Computed values

compound	symmetry	system	theory	remark	result
a-Ga-Zn-O (cation ratio Ga:Zn = 1:1)	-	O atom (bonded to 2 Ga and 2 Zn; 3.96 Å from the defect) at interstitial H (charge -1; as a hydroxyl; nearest metals Zn at 2.2 Å, Zn at 2.3 Å, Zn at 2.4 Å, Zn at 2.5 Å and Zn at 2.8 Å)	HSE06 on r2SCAN geometries	such values missed their lab check; a learned potential made the glass; metals trap two of the electrons; includes a lasting rearrangement of the glass	C_Q(¹⁷O) -1.85 MHz
gaseous AlMe2(NiPr2)	-	name: (diisopropylamido)dimethylaluminium	binary-encounter-Bethe (BEB) theory on G0W0 levels//ωB97X-D3(BJ)	not checked against measurements	electron energy at the ionization cross section maximum 70 eV
gaseous NbCl4(OSiMe3)	-	name: tetrachloro(trimethylsiloxo)niobium	ωB97X-D3(BJ)	-	shortest central atom–ligand distance d(Nb–Cl) 2.291 Å; maximum centre-to-ligand Nb–Cl distance 2.342 Å; internuclear separation R(Nb–O) 1.788 Å; minimum Cl-Nb-Cl angle 87 deg; largest chlorine–niobium–chlorine bond angle 170 deg; smallest Cl–Nb–O bond angle 94 deg
H-terminated diamond(111), with one H on each top C atom	-	ordered monolayer of the alkene C8H8 (C-H* + R-CH=CH2 → C-CH2CH2R*, R = phenyl), 3.65 molecules per nm², 1 per cell	optB88-vdW on rev-vdW-DF2 geometries	this kind of calculation missed its lab check; such changes were mostly too negative	work function change upon coating (vacuum level shift, no band bending) -0.03 eV
amorphous oxide with a metal composition of In:Ga:Zn = 1:4:1	-	Zn atom (bonded to 4 O at 1.91 to 1.98 Å), defect-free, quenched sample 7	HSE06 on r2SCAN geometries	such values missed their lab check; a learned potential made the glass	electric quadrupole interaction constant C_Q(⁶⁷Zn) 17.3 MHz
hydroxylated m-HfO2(-111) with terminal and bridging OH coverages of 2.3 and 2.3 nm⁻²	-	Ta atom (in C8H20N2OTa; bonded to 2 N and O, and to 2 O of the surface) of the adsorbed product of the step O-Ta(NtBu)(NEt2)2* + H2O → O-Ta(NtBu)(NEt2)(OH)* + HNEt2 (earlier: Ta(NtBu)(NEt2)3 binds at O-H and loses NEt2 as HNEt2), coverage 0.76 per nm²	r2SCAN+rVV10	the product may have lower forms	smallest bonded Ta–N distance 1.92 Å; largest bonded Ta–N distance 2.00 Å; d(Ta–O) 2.05 Å; shortest adsorbate–surface Ta–O distance 1.85 Å; largest Ta(adsorbate)–O(surface) bond distance 2.06 Å; z coordinate relative to the highest non-hydrogen atom of the slab without adsorbate 0.7 Å
reaction Ni(CH2CHCH2)(Cp)* → Ni(CH2CHCH)(Cp)* + H* on Si-terminated NiSi2(111) precovered with 5.2 I per nm²	-	1.15 nm² cell	optB88-vdW//rev-vdW-DF2	the same calculation in rev-vdW-DF2 missed its lab check on clean surfaces' barriers; the barrier may be too high, as the path starts above the reactants' lowest state; the barrier may be too low, as DFT didn't follow the whole path; any barrier to entering the layer is left out	transition-state energy relative to the gas-phase reactant -0.25 eV
pristine Ni(111)	-	N atom (in C6H18N3Ti; bonded to 2 C and Ti; one of 2 alike) of the adsorbed product of the step Ti(NMe2)4 → Ti(NMe2)3* + NMe2*, coverage 1.20 per nm²	r2SCAN ΔSCF on r2SCAN+rVV10 geometries	not checked against measurements; the product may have lower forms	initial-state part of the N 1s shift (relative to N bonded to 2 C and Ti in gaseous Ti(NMe2)4, after adding the adsorbate-free surface's work function) 1.83 eV
surface reaction SiH2Cl2* → SiHCl2* + H* over CoSi(100) (Co/Si termination) at an acac coverage of 2.6 per nm²	-	1.56 nm² cell, acac: acetylacetonate	rev-vdW-DF2	this method missed its lab check on clean surfaces' barriers; it binds differently on the clean surface; the clean surface's cell may differ in width	difference in gas-referenced transition-state energy between the covered and clean surfaces (covered − clean) 1.10 eV
cubic GaP	-	H–Te defect pair (H_i–Te_P), charge 0, C3v symmetry, local vibrational mode: the highest of 2, mainly a stretch of Ga-H	r²SCAN	the cell may be too small	vibrational frequency in the harmonic approximation 1679 1/cm; harmonic wavenumber for a supercell of 64 lattice sites with single-k-point sampling 1660 1/cm; ω_harm (defect H → D) 1193 1/cm
polar o-phase (Pca21) Hf0.5Zr0.5O2 (101) film with 8 layers of metal ions and vacuum on both sides	-	polar axis c, Hf and Zr in alternate planes, 1×2 cell, with 1 × (O²⁻ added on the positive face and O²⁻ taken off on the negative face) per 74 Å² cell	r2SCAN+rVV10	not checked against measurements; the k-mesh can miss a band edge	ionization energy (IE) of the surface toward which the polarization points 6.75 eV; ionisation energy I of the surface with negative bound charge 6.06 eV; χ (P⁺ surface) 2.79 eV; electron affinity (EA) on the face with negative polarisation charge 2.10 eV; calculated VBM–CBM gap (counting any surface states) 3.95 eV
W2C	P-31m	Pt interstitial migration	optB86b-vdW on r2SCAN geometries	not checked against measurements	migration energy in the (001) plane 1.59 eV; E_m (3D) 2.69 eV; formation energy of the highest transition state for Pt migration, referenced to bulk Pt 5.92 eV
amorphous-phase InGaZnO4	-	Zn atom (neighbours O at 1.96, 2.03, 2.05 and 2.25 Å; H at 1.77 Å; nearest metal In at 2.95 Å; 1.77 Å from the defect) at an O vacancy holding one H (charge -1; as H on metal; the missing O was bonded to 2 In, 1 Ga and 1 Zn; nearest metals In at 1.8 Å, Zn at 1.9 Å, Ga at 2.3 Å, In at 2.6 Å and Zn at 3.0 Å)	HSE06 ΔSCF on r2SCAN geometries	not checked against measurements; a learned potential made the glass; it may ionize in a larger cell; metals trap two of the electrons, and in HSE06 such forms are almost never as stable as charge +1; without the cell's charged background, about 0.2 eV higher per unit of positive charge	Zn 2p core-level shift (CLS) from the mean Zn binding energy in the pristine film -0.55 eV
Si(111)-H (one H per top Si atom) with Br substituted for H at 5.2 nm⁻²	-	one impact of a neutral 25 eV Ar atom, incident along the normal, aimed at a point 0.1 Å from the highest Si atom, on a line that passes 0.11 Å from H 1.5 Å above the top and 0.10 Å from Si at the top, slab at 0 K, at the moment of the greatest force on the projectile	RPBE on r2SCAN geometries	not checked against measurements; one trajectory, not a mean	potential energy V (zero for the slab at rest with the projectile far away) 7.55 eV
pristine Rh(111)	-	ordered monolayer of the phosphonic acid C6H2F5O3P (R-PO(OH)2 → RPO3H* + ½ H2, R = pentafluorophenyl), 3.22 molecules per nm², 2 per cell	r2SCAN+rVV10 on rev-vdW-DF2 geometries	not checked against measurements	reaction energy per molecule relative to the uncoated surface and gas-phase molecules (negative = favorable) -2.23 eV; substrate work function before coating 5.24 eV
interstitially incorporated Ni in amorphous HfSiO4	-	charge +1, mean over cells	r²SCAN	not checked against measurements; a learned potential made the glass	migration barrier over 10 Å from the lowest-energy site 1.08 eV
IrAl	Pm-3m	V on Ir's site	r²SCAN	-	V Bader charge 0.47 e; V magnetic moment 2.23 μB; trace of the relaxation volume tensor 1.6 Å^3; shortest vanadium-aluminum distance 2.61 Å; shortest vanadium-iridium distance 2.98 Å
monoclinic Ga2O3	-	O–H defect pair (O_i–H_i), net spin 0 μB at charge +1 and 1 μB at charge 0	HSE06	a lower electronic state was found; one charge is never the lowest (negative U); one vibration describes it poorly; from an extrapolated curve; such barriers missed their lab check, and real ones can be far lower	classical electron trapping barrier from configuration-coordinate potential energy curves, defect charge +1 before capture 0.87 eV; electron capture barrier from Marcus theory (initial charge state +1) 0.60 eV
a shorted capacitor of wurtzite Zn0.67Mg0.33O (0001) between Rh(111) electrodes	-	8 cation planes thick, ordered alloy with zigzag chains of the rarer cation, fcc Rh strained to fit the film, abrupt single-domain model	PBEsol on r2SCAN+rVV10 geometries	not checked against measurements; a band edge is near the Fermi level in r2SCAN+rVV10, so carriers may spill into the film	internal electric field along the film normal (positive along the polarization) 3.1 MV/cm
V_O + 2H near the SiO2/4H-SiC(11-20) interface	-	0.6 Å into the amorphous SiO2 from interface 1	HSE06	one site in one model; the passivant doesn't stay bonded at the defect; not checked against measurements	passivation energy gain relative to 2 free H atoms (positive = bound), for charge 0 both with and without the added atoms 5.81 eV; binding energy (positive if bound) relative to 2 free H atoms (Fermi level at mid-gap of 4H-SiC) 5.81 eV; binding energy (positive if bound) relative to 2 free H atoms (Fermi level at the CBM of 4H-SiC) 5.81 eV
monoclinic Hf0.5Zr0.5O2, space group P21/c, doped with beryllium (3.12% of cation sites) and containing 1.56% compensating oxygen vacancies	-	clamped to the polar phase's (001) plane at 0% biaxial strain, in its own lowest orientation, one quasi-random Zr16Hf15BeO63 cell	r²SCAN	not checked against measurements	energy above the polar Pca2_1 film -48.4 meV per formula unit
amorphous In-Ga-Zn oxide (In:Ga:Zn = 10:1:1)	-	In atom (bonded to 5 O; 3.11 Å from the defect) at an O vacancy with one H 2.1 Å away (charge -1; as H on metal; the missing O was bonded to 3 In and 1 Zn; the metals nearest to the vacant site are In at 1.6 Å, In at 1.8 Å, Zn at 2.4 Å, In at 2.8 Å and In at 3.5 Å)	HSE06 on r2SCAN geometries	such values missed their lab check, which had only other elements; a learned potential made the glass; it may ionize in a larger cell; metals trap two of the electrons, and in HSE06 such forms are almost never as stable as charge +1	¹¹⁵In NMR quadrupolar coupling parameter C_Q 327 MHz
a 3-atom Bi cluster on bare β-Si3N4(0001)	-	lowest flat-lying form	r2SCAN+rVV10	the surface is metastable, as it has a lower form	shortest Bi-Bi distance in the cluster 3.17 Å; minimum distance to surface N atoms 2.21 Å; total Bader charge of the cluster 1.52 e; m_s of the cluster (Hirshfeld, net) 0.8 μB; cluster–substrate binding energy excluding the relaxation of the detached cluster (positive = bound) 8.55 eV
Pd interstitial inside the layer of free-standing monolayer 2H-MoSe2	-	-	HSE06	the same atoms are lower as another defect; may be a broken-symmetry spin state; such sites, shapes and spins missed their lab check	total magnetic moment (spin only) in charge state -1 1 μB
Ga7AlAs8	F-43m	Ag interstitial defect (Ag_i), an ordered alloy	r²SCAN	-	Bader charge on Ag for defect charge state q = +1 0.11 e
acid hydrolysis of the Si-O bond of Si(CH2CH2CF3)(OH)2-OSiH3 by H3O⁺ in water (cluster model of a low-k film or silane monolayer)	-	3 further explicit waters, etchant at 1 mol/L, associative path	ωB97M-V/SMD//B3LYP-D4	this method missed its lab check; the change with temperature is unreliable; probably too high, as the hydronium must stay beside the bond	Gibbs free energy barrier at 80 °C (largest rise from the reactants or any preceding minimum) 109.8 kJ/mol; log10 of the Eyring rate constant per bond (s⁻¹) at 80 °C and 1 M etchant -3.4; Gibbs free energy barrier at 160 °C (largest rise from the reactants or any preceding minimum) 128.0 kJ/mol; log10 of the Eyring rate constant per bond (s⁻¹) at 160 °C and 1 M etchant -2.5
α-GaN	-	Li–B defect pair (Li_Ga–B_Ga), net spin 1 μB at charge +1 and 0 μB at charge 0, in a metastable form at charge +1	HSE06	the same atoms are lower as another defect; such barriers missed their lab check, and real ones can be far lower	classical electron trapping barrier from configuration-coordinate potential energy curves, defect charge +1 before capture 1.35 eV
reaction Si2Cl6* → SiCl2SiCl3* + Cl* on Si-terminated PtSi(011) (axes b < a < c) precovered with 3.8 PF3 per nm²	-	1.58 nm² cell	RPBE//rev-vdW-DF2	the layer has a lower arrangement that the search missed; the surface itself rearranges; DFT didn't follow the whole path; it binds differently on the clean surface	difference in gas-referenced transition-state energy between the covered and clean surfaces (covered − clean) 1.91 eV
SiC	F-43m	(100) slab, 19.6 Å slab, relaxed in the 1×1 cell, cut between atomic planes 1.09 Å apart, with Si outermost on one side and C on the other	r²SCAN	may depend on the slab's thickness	work function φ (on the side cut with Si outermost) 5.62 eV; work function φ (on the side cut with C outermost) 5.73 eV
Zn2SnO4 (P4122) doped with Ti on 6.25% of the Sn sites (7.7×10²⁰ cm⁻³)	-	periodic array of neutral dopants, at the undoped r2SCAN lattice, no spin-orbit coupling	TASK on r2SCAN geometries	not checked against measurements	mean energy of the second-lowest Ti d level in the conduction band above the valence band edge 6.06 eV; bottom of the second-lowest Ti d level in the conduction band above the valence band edge 5.87 eV; top of the second-lowest Ti d sub-band lying in the conduction band relative to the valence band maximum 6.37 eV; occupation of the second Ti d level from the bottom within the conduction band 0.0 %; fraction of the second-lowest Ti d conduction-band state localized on Ti 42 %
GaAlSb2	P-4m2	Si on Ga's site, an ordered alloy, in the growth that favours it most, with chemical potentials relative to the elements of 0 eV for Si and -0.41 eV for Ga	r2SCAN+rVV10 with HSE06 band edges + a hydrogenic model with r2SCAN's band mass	not checked against measurements	formation energy (charge 0, Fermi level at VBM) 1.21 eV
pristine Ti(0001)	-	ordered monolayer of the phosphonic acid C8H19O3P (R-PO(OH)2 → RPO3H* + ½ H2, R = octyl), 3.85 molecules per nm², 2 per cell	BEEF-vdW on rev-vdW-DF2 geometries	not checked against measurements; r2SCAN+rVV10's magnetism here may be an artefact	substrate work function before coating 4.53 eV